Computed values

formula & symmetry & system & functional & remark & result \\
\hline
alpha-quartz SiO2 & P3221 & B on Si's site next to P on Si's site, charge +1, C1 symmetry, local vibrational mode: the 2nd highest of 2, in a phonon gap & r2SCAN & its lab check passed, but had no case like this & harm. freq. 994 cm⁻¹; harmonic vibrational frequency with the defect's ¹¹B replaced by ¹⁰B 997 cm⁻¹; harmonic vibrational frequency with ¹⁸O substituted for ¹⁶O at an O site 1.45 Å from the defect B atom 958 cm⁻¹ \\
non-crystalline In–Ga–Zn oxide with [In]:[Ga]:[Zn] = 3:1:1 & - & O atom (neighbours In at 2.07 Å (which has 4 O), In at 2.13 Å (4 O), In at 2.40 Å (6 O); 2.1 Å from the defect) at an O vacancy (charge +1; the missing O was bonded to 4 In; nearest metals In at 1.9 Å, In at 2.1 Å, In at 2.3 Å, In at 2.8 Å and Zn at 3.8 Å) & LAK on r2SCAN geometries & a learned potential made the glass; the structure isn't a minimum in HSE06; this form is never the stable one in HSE06 & s-like net spin within the atom's PAW radius 0.006 electrons; spin-up minus spin-down p occupancy of the atom's PAW sphere 0.076 electrons \\
the gas-phase reaction InEt2(hmds) + NH3 → InEt(NH2)(hmds) + C2H6 & - & hmds: bis(trimethylsilyl)amido & transition-state theory on ωB97M-V//PBE0-D3(BJ) & not checked against measurements; the barrier from the reactants' complex may be much higher & log10 k_eff (s⁻¹) per molecule at 100 Pa co-reactant pressure and 200 °C -7.8; log10 k_eff (s⁻¹) per molecule at 100 Pa co-reactant pressure and 300 °C -6.0; log10 k_eff (s⁻¹) per molecule at 100 Pa co-reactant pressure and 400 °C -4.8 \\
anatase TiO2 with 1 Zn for Ti and 1 O vacancy in 16 formula units & - & lowest arrangement found, stress-free, space group Pm, the ideal anatase cell's axes a ≤ b & PBEsol & not checked against measurements & a 3.742 Å; b 3.804 Å; lattice constant c 9.737 Å; cell volume divided by the number of formula units 34.65 Å^3; maximum absolute deviation of the lattice angles α, β, γ from 90° 0.4 deg \\
an isolated pair of neutral H and Si atoms & - & lowest electronic state found, relative to the separate atoms & scalar-relativistic CCSD(T) & not checked against measurements & interaction energy ΔE_int at 1.2 Å -1.857 eV \\
initially clean bixbyite Y2O3(111) with 4.6 O atoms per nm² each replaced by 2 Cl & - & reaction O(surface) + Cl2(g) → 2 Cl(surface) + 1/2 O2(g), 1.94 nm² surface cell & RPBE//r2SCAN+rVV10 & not checked against measurements; a rebuilt layer, which a real surface needn't reach & mean reaction energy between zero coverage and this coverage -1.14 eV \\
clean Ge(001)-2×1 with −3.0% in-plane biaxial strain & - & reaction SiH4(g) → SiH3* + H* (dissociative adsorption) at the two atoms of one dimer (bare Ge and bare Ge), 2.41 nm² surface cell & transition-state theory on RPBE//r2SCAN+rVV10 & r2SCAN+rVV10 missed its lab check on barriers & log10 r (r in s⁻¹ per free site), from the gas phase at 1 Torr and 300 °C -4.5; log10 r (r in s⁻¹ per free site), from the gas phase at 1 Torr and 400 °C -3.4; log10 r (r in s⁻¹ per free site), from the gas phase at 1 Torr and 500 °C -2.5 \\
single Co adatom on the Mo(110) surface whose outermost layer is one-quarter Si & - & - & r2SCAN+rVV10 & functionals disagree on its spin; the added element's arrangement is assumed & nearest-neighbor Si distance at the lowest-energy site 2.24 Å; height above the topmost atom of the clean surface at the most stable adsorption site 1.39 Å; net atomic charge from Bader analysis at the most stable site -0.39 e; adatom local spin magnetic moment, magnitude, by Hirshfeld analysis at the energetically most favourable site 1.78 μ_B \\